amorphous Al2O3 surface with an OH density of 7.2 nm⁻², reaction [C2H3O2]* + Mo(PhEt)2 → [C2H3O2]Mo(PhEt)* + PhEt (Mo(PhEt)2 = bis(ethylbenzene)molybdenum) at a full inhibitor layer of acetic acid (bound by AcOH + OH* → C2H3O2* + H2O; 5.4 per nm²), slab cell with a surface area of 1.11 nm² by optB88-vdW//r²SCAN+rVV10 (remark: not checked against measurements; an unconfirmed saddle; one patch of a glass that a learned potential made; the reference layer relaxed to a lower form; the slab has a lower form) -> saddle-point energy relative to the isolated reactants 0.36 eV, ΔE‡ (from the adsorbed state) 1.37 eV